Computed values

r²SCAN run on rhombohedral RbTeF6 [R-3m] finished: principal EFG component Vzz at the Rb site = 2.92 ×10²¹ V/m², rubidium electric field gradient (EFG) asymmetry parameter = 0.00, magnitude of e²qQ/h at the Rb site = 9.43 MHz, highest NQR transition frequency for Rb = 4.71 MHz, principal EFG component Vzz at the Te site = -1.53 ×10²¹ V/m², tellurium electric field gradient (EFG) asymmetry parameter = 0.00